Compound; Case; Method; Mean length of the C-Pt bonds to the surface [Å]; Mean length of the N-Pt bonds to the surface [Å]; Mean Bader charge of a molecule's largest adsorbed fragment [e]; Change in the cell's dipole moment from the uninhibited surface (positive if its positive end points outward) [e Å]
clean (111) surface of platinum; full inhibitor layer of pyridine (bound by pyridine → C5H4N* + ½ H2), 1.67 nm² surface unit cell, packing density 4.2 molecules/nm²; r2SCAN+rVV10; 2.00; 2.05; -0.15; 2.88